{"compound": "CNbTi", "space_group": "R3m", "method": "DFT (PBEsol)", "density of states within about 0.2 eV of the Fermi level [states/eV per atom]": 0.731, "mean Fermi velocity [10⁵ m/s]": 3.326, "Drude plasma energy (mean over directions) [eV]": 4.455, "Drude plasma energy (in the basal plane) [eV]": 4.272, "Drude plasma energy (along c) [eV]": 4.801, "resistivity times mean free path, ρλ (mean over directions) [10⁻¹⁶ Ω m²]": 9.977}